Electrons in MgSn2O3 (space group Pnma) was studied in HSE06 + SOC, where its highest power factor over relaxation time (with a coefficient of at least 100 microvolt per K, 300 K) equals 5.7 ×10¹⁰ W/(m K² s) and its highest power factor over relaxation time (with a coefficient of at least 100 microvolt per K, 600 K) equals 28 ×10¹⁰ W/(m K² s).
Valence-band holes in monoclinic Cu2CdGeTe2S2 (space group C2, #5) was studied in r²SCAN + SOC (remark: The undoped crystal's own electrons and holes change the coefficient by 10 μV/K or more up to 10¹⁸ per cm³ at 600 K and up to 10¹⁹ at 900 K, and the second set's often at heavier doping and lower temperature too. Those values, of which some even have their sign reversed, hang on the gap, and on giving electrons and holes the same relaxation time. r2SCAN usually makes a gap too narrow. HSE06 gives these bands a gap of 0.97 eV), where its highest power factor over relaxation time (300 K) equals 13 ×10¹⁰ W/(m K² s), its highest power factor over relaxation time (600 K) equals 39 ×10¹⁰ W/(m K² s) and its highest power factor over relaxation time (900 K) equals 61 ×10¹⁰ W/(m K² s).